When cobalt nickel silicide (CoNiSi₂) in #26 (at p = 9 GPa) is calculated with MACE-MPA-0 (machine-learned potential), the volume is 11.3 Å³ per atom.